{"formula": "Ag5CoSn2", "sg": "R3m", "xc": "PBEsol", "energy of formation [eV per atom]": 0.09}